DFT results

r²SCAN predicts that a randomly mixed alloy of MnxFe1−xCoP (x = 0.75) [Pnma] has an average sphere-integrated spin moment magnitude per Mn atom of 3.13 μ_B, an average sphere-integrated spin moment magnitude per Fe atom of 2.46 μ_B, an average sphere-integrated spin moment magnitude per Co atom of 0.13 μ_B and an average sphere-integrated spin moment magnitude per P atom of 0.06 μ_B.
r²SCAN gives a random alloy of YMo0.25Mn0.75B4 [Pbam] an average sphere-integrated spin moment magnitude per Mn atom of 2.20 μ_B.
r²SCAN predicts that a random alloy of Fe0.25Co0.75Si [P213] has an average sphere-integrated spin moment magnitude per Co atom of 0.29 μ_B and an average sphere-integrated spin moment magnitude per Fe atom of 0.86 μ_B.
r²SCAN predicts that a random alloy of LaRhCoGe2 [I4/mmm] has an average sphere-integrated spin moment magnitude per Co atom of 1.24 μ_B and an average sphere-integrated spin moment magnitude per Rh atom of 0.07 μ_B.
r2SCAN+U gives a randomly mixed alloy of Ba2Mn0.5Zn0.5ReO6 [Fm-3m] an average sphere-integrated spin moment magnitude per Mn atom of 4.15 μ_B and an average sphere-integrated spin moment magnitude per Re atom of 0.39 μ_B.
r²SCAN predicts that a randomly mixed alloy of BaZrxNb1−xO3 (x = 0.75) [Pm-3m] has an average sphere-integrated spin moment magnitude per Nb atom of 0.25 μ_B.
r2SCAN+U gives a random alloy of Ca2Ni0.75Co0.25WO6 [P21/c] an average sphere-integrated spin moment magnitude per Ni atom of 1.71 μ_B and an average sphere-integrated spin moment magnitude per Co atom of 2.61 μ_B.
r²SCAN gives a randomly mixed alloy of ZnxNi1−xO (x = 0.625) [P63mc] (remark: The cell didn't keep the structure that is given, since it was strained by 4%, so its values are those of a distorted form) an average sphere-integrated spin moment magnitude per Ni atom of 1.56 μ_B and an average sphere-integrated spin moment magnitude per O atom of 0.05 μ_B.
r2SCAN+U predicts that a randomly mixed alloy of YxCa1−xTiO3 (x = 0.75) [Pnma] has an average sphere-integrated spin moment magnitude per Ti atom of 0.52 μ_B.
r2SCAN+rVV10 predicts that a randomly mixed alloy of WxPt1−xSe2 (x = 0.75) [P63/mmc] (remark: The cell didn't keep the structure that is given, since its atoms lie 0.35 Å (rms) from their sites, so its values are those of a distorted form) has an average sphere-integrated spin moment magnitude per W atom of 0.09 μ_B.
r2SCAN+U predicts that a randomly mixed alloy of YxCa1−xTiO3 (x = 0.125) [Pnma] has an average sphere-integrated spin moment magnitude per Ti atom of 0.10 μ_B.
r2SCAN+U predicts that a randomly mixed alloy of YTixV1−xO3 (x = 0.75) [Pnma] has an average sphere-integrated spin moment magnitude per Ti atom of 0.50 μ_B and an average sphere-integrated spin moment magnitude per V atom of 2.05 μ_B.
r²SCAN gives a random alloy of CuW0.875Mo0.125O4 [P-1] an average sphere-integrated spin moment magnitude per Cu atom of 0.68 μ_B and an average sphere-integrated spin moment magnitude per O atom of 0.05 μ_B.
r2SCAN+U predicts that a randomly mixed alloy of ZnxFe1−xCr2O4 (x = 0.5) [Fd-3m] has an average sphere-integrated spin moment magnitude per Fe atom of 3.33 μ_B and an average sphere-integrated spin moment magnitude per Cr atom of 2.43 μ_B.
r2SCAN+U gives a randomly mixed alloy of (FexIn1−x)2O3 (x = 0.125) [R-3c] an average sphere-integrated spin moment magnitude per Fe atom of 3.98 μ_B.
r2SCAN+U predicts that a randomly mixed alloy of CoxMg1−xCrO4 (x = 0.25) [Cmcm] has an average sphere-integrated spin moment magnitude per Co atom of 2.58 μ_B.